{"compound": "BaRh2GaAs", "space_group": "I4mm", "system": "Al substituting for Ga, 1 in 5", "method": "GGA-PBEsol", "electronic DOS in a window of about ±0.4 eV centered on the Fermi energy [states/eV per atom]": 0.373}
{"compound": "tetragonal AgSi₂SrZn", "space_group": "I-4m2, tetragonal", "method": "HSEsol", "electronic DOS in a window of about ±0.4 eV centered on the Fermi energy [states/eV per atom]": 0.189}
{"compound": "tetragonal InIr₄Ti₃", "space_group": "P4/mmm, tetragonal", "system": "lead at the indium position (PbIn), 1 of 4 replaced", "method": "r²SCAN+SOC", "electronic DOS in a window of about ±0.4 eV centered on the Fermi energy [states/eV per atom]": 0.614}
{"compound": "orthorhombic Al₁₃Mg₃", "space_group": "Amm2, orthorhombic", "method": "rSCAN", "remark": "doubtful: the k-mesh, or the interpolation on it, may be too coarse", "electronic DOS in a window of about ±0.4 eV centered on the Fermi energy [states/eV per atom]": 0.310}
{"compound": "HfTiIr4Zn2", "space_group": "P4/mmm", "system": "neutral Ti-on-Ir antisite, 32-atom cell", "method": "optB88-vdW", "electronic DOS in a window of about ±0.4 eV centered on the Fermi energy [states/eV per atom]": 0.371}
{"compound": "Ta6C3N", "space_group": "R3", "system": "Ge substituting for C (site 3 of 3), 1 in 12", "method": "rev-vdW-DF2", "electronic DOS in a window of about ±0.4 eV centered on the Fermi energy [states/eV per atom]": 0.383}
{"compound": "cubic Cr₂TaW", "space_group": "Fm-3m, cubic", "system": "vanadium at the chromium position, 1 of 16 replaced", "method": "HSE", "electronic DOS in a window of about ±0.4 eV centered on the Fermi energy [states/eV per atom]": 0.534}
{"compound": "orthorhombic Fe₅Pt₃", "space_group": "Cmmm, orthorhombic", "method": "OFR2", "electronic DOS in a window of about ±0.4 eV centered on the Fermi energy [states/eV per atom]": 0.782, "spin polarisation in the vicinity of the Fermi level [%]": -52.81, "highest spin magnetic moment among all atomic sites [Bohr magnetons]": 2.954}